Computed values

When a surface Ti vacancy on Si/Ti-terminated TiSi(010) (FeB structure) (ideal cut) is calculated with r2SCAN + transition-state theory with r2SCAN vibrations (remark: this method missed its lab check on pure metals' adatoms; may include the magnetism of the slab's underside; uses lower magnetic states in which it wasn't relaxed; this ideal face wouldn't be stable in equilibrium), the log10 of the defect's own diffusion coefficient in cm²/s at 300 °C (along [001]) is -15.7, the log10 of the surface mass-transport diffusivity δD in cm³/s at 100 °C (along [001], stoichiometric crystal) is -37.8, the log10 of the surface mass-transport diffusivity δD in cm³/s at 300 °C (along [001], stoichiometric crystal) is -27.6 and the log10 of the surface mass-transport diffusivity δD in cm³/s at 400 °C (along [001], stoichiometric crystal) is -24.8.
We ran RPBE + transition-state theory with r2SCAN vibrations on a missing Os atom in OsSi (osmium monosilicide) (space group Pm3̄m) (remark: the same calculation in r2SCAN missed its lab check on diffusion in compounds; an unusually small prefactor, for which the harmonic approximation is untested) and found that its log10 of the defect's own diffusion coefficient in cm²/s at 300 °C is -38.6.
When Ca vacancy in CaSi (space group Cmcm) is calculated with RPBE + transition-state theory with r2SCAN vibrations (remark: the same calculation in r2SCAN missed its lab check on diffusion in compounds), the log10 of the defect's own diffusion coefficient in cm²/s at 300 °C (along b) is -11.4.
When the Al vacancy on Al-terminated Cmmm Al2Ti(001) (ideal cut, lowest-energy termination, with the a axis shorter than b) is calculated with r2SCAN + transition-state theory with r2SCAN vibrations (remark: this method missed its lab check on pure metals' adatoms; uses lower magnetic states in which it wasn't relaxed; this ideal face wouldn't be stable in equilibrium), the log10 of the defect's own diffusion coefficient in cm²/s at 300 °C (along [100]) is -5.9, the log10 of the surface mass-transport diffusivity δD in cm³/s at 100 °C (along [100], stoichiometric crystal) is -23.4, the log10 of the surface mass-transport diffusivity δD in cm³/s at 300 °C (along [100], stoichiometric crystal) is -18.9 and the log10 of the surface mass-transport diffusivity δD in cm³/s at 400 °C (along [100], stoichiometric crystal) is -17.6.
When the Si vacancy defect on the CuAl₂-type Ta₂Si(110) surface terminated by both Si and Ta atoms (ideal cut, lowest-energy termination) is calculated with r2SCAN + transition-state theory with r2SCAN vibrations (remark: this method missed its lab check on pure metals' adatoms; its lowest form is Ta vacancy plus Ta on Si's site; this ideal face wouldn't be stable in equilibrium), the log10 of the defect's own diffusion coefficient in cm²/s at 300 °C (across [001]) is -18.6, the log10 of the surface mass-transport diffusivity δD in cm³/s at 100 °C (across [001], stoichiometric crystal) is -54.7, the log10 of the surface mass-transport diffusivity δD in cm³/s at 300 °C (across [001], stoichiometric crystal) is -38.6 and the log10 of the surface mass-transport diffusivity δD in cm³/s at 400 °C (across [001], stoichiometric crystal) is -34.1.
We ran RPBE + transition-state theory with r2SCAN vibrations on a surface Si vacancy on Ir/Si-terminated IrSi(010) (MnP structure) (ideal cut) (remark: the same calculation in r2SCAN missed its lab check on pure metals' adatoms; the perfect crystal would probably distort at 0 K; a lower path may exist; this ideal face wouldn't be stable in equilibrium; the crystal distorts easily, so it may depend on the cell) and found that its log10 of the defect's own diffusion coefficient in cm²/s at 300 °C (along [100]) is -12.1.
When Al-Li divacancy in Al3Li (space group Pm-3m) is calculated with r2SCAN + transition-state theory with r2SCAN vibrations (remark: this method missed its lab check on diffusion in compounds; its lowest form is 2 × Li vacancy plus Li on Al's site), the log10 of the defect's own diffusion coefficient in cm²/s at 300 °C is -8.0.
We ran r2SCAN + transition-state theory with r2SCAN vibrations on Ni-Si divacancy in Ni2Si (space group Pnma) (remark: this method missed its lab check on diffusion in compounds; a lower path may exist) and found that its log10 of the defect's own diffusion coefficient in cm²/s at 300 °C (along c) is -11.7.
We ran PBEsol + transition-state theory with r2SCAN vibrations on interstitial Cu in CuAl₂ (copper dialuminide) (space group I4/mcm) (remark: the same calculation in r2SCAN missed its lab check on diffusion in compounds) and found that its log10 of the defect's own diffusion coefficient in cm²/s at 300 °C (in the basal plane) is -12.0.
We ran PBEsol + transition-state theory with r2SCAN vibrations on the yttrium adatom on a (010)-oriented, Y-terminated surface of CrB-structure YSi (ideal cut, lowest-energy termination) (remark: the same calculation in r2SCAN missed its lab check on pure metals' adatoms; this ideal face wouldn't be stable in equilibrium) and found that its log10 of the defect's own diffusion coefficient in cm²/s at 300 °C (across [001]) is -11.9, its log10 of the surface mass-transport diffusivity δD in cm³/s at 100 °C (across [001], stoichiometric crystal) is -59.7, its log10 of the surface mass-transport diffusivity δD in cm³/s at 300 °C (across [001], stoichiometric crystal) is -42.0 and its log10 of the surface mass-transport diffusivity δD in cm³/s at 400 °C (across [001], stoichiometric crystal) is -37.0.
When the Al adatom on fcc Al(110) (ideal cut) is calculated with r2SCAN + transition-state theory with r2SCAN vibrations (remark: this method missed its lab check; this ideal face wouldn't be stable in equilibrium), the log10 of the defect's own diffusion coefficient in cm²/s at 300 °C (along [-110]) is -6.3.
When interstitial Si in ZrSi (zirconium monosilicide) (space group Cmcm) is calculated with PBEsol + transition-state theory with r2SCAN vibrations (remark: the same calculation in r2SCAN missed its lab check on diffusion in compounds), the log10 of the defect's own diffusion coefficient in cm²/s at 300 °C (along c) is -18.5.
We ran r2SCAN + transition-state theory with r2SCAN vibrations on the Al vacancy on Al/Ni-terminated CsCl-type NiAl(211) (ideal cut) (remark: this method missed its lab check on pure metals' adatoms) and found that its log10 of the defect's own diffusion coefficient in cm²/s at 300 °C (along [01-1]) is -13.0, its log10 of the surface mass-transport diffusivity δD in cm³/s at 100 °C (along [01-1], stoichiometric crystal) is -36.4, its log10 of the surface mass-transport diffusivity δD in cm³/s at 300 °C (along [01-1], stoichiometric crystal) is -27.1 and its log10 of the surface mass-transport diffusivity δD in cm³/s at 400 °C (along [01-1], stoichiometric crystal) is -24.5.
When the Si adatom on Si-terminated R-3m CaSi2(0001) (ideal cut, lowest-energy termination) is calculated with RPBE + transition-state theory with r2SCAN vibrations (remark: the same calculation in r2SCAN missed its lab check on pure metals' adatoms; this ideal face wouldn't be stable in equilibrium), the log10 of the defect's own diffusion coefficient in cm²/s at 300 °C is -9.6.
We ran r2SCAN + transition-state theory with r2SCAN vibrations on a single Al vacancy at the Al-terminated C2/m-CuAl(111̄) surface (top atoms shifted to the lowest form found in the cut's own cell, cell with β = 125°) (remark: this method missed its lab check on pure metals' adatoms; this form of the face wouldn't be stable in equilibrium; the path runs obliquely to this direction) and found that its log10 of the defect's own diffusion coefficient in cm²/s at 300 °C (along [1-10]) is -10.2, its log10 of the surface mass-transport diffusivity δD in cm³/s at 100 °C (along [1-10], stoichiometric crystal) is -25.7, its log10 of the surface mass-transport diffusivity δD in cm³/s at 300 °C (along [1-10], stoichiometric crystal) is -20.6 and its log10 of the surface mass-transport diffusivity δD in cm³/s at 400 °C (along [1-10], stoichiometric crystal) is -19.1.
When interstitial Hf in HfAl (space group Cmcm) is calculated with RPBE + transition-state theory with r2SCAN vibrations (remark: the same calculation in r2SCAN missed its lab check on diffusion in compounds; its lowest form is Hf on Al's site plus Al interstitial; a lower path may exist), the log10 of the defect's own diffusion coefficient in cm²/s at 300 °C (along b) is -17.9.